Computed values

bare Si(100), with buckled dimers (p(2×2)) versus methylated amorphous SiO2 (a model of SiOCH), with 2.8 Si-CH3 and 1.4 OH per nm², initial uptake of SiHCl3 with no inhibitor, P_prec = 10 Pa; transition-state theory on HSE06-D3(BJ)//r2SCAN+rVV10 (no better than guessing on published processes) (remark: r2SCAN+rVV10 missed its lab check on sticking probabilities; first steps on ideal surfaces, not a film's selectivity; one patch of a glass that a learned potential made; the slab may have a lower form; this approach missed its lab check on selectivity; uptake on SiOCH may be too high); log₁₀ of the uptake rate on bare Si relative to that on SiOCH (T = 400 °C): 6.2; log₁₀ of the uptake rate on bare Si relative to that on SiOCH (T = 500 °C): 5.5; log₁₀ of the uptake rate on bare Si relative to that on SiOCH (T = 600 °C): 4.8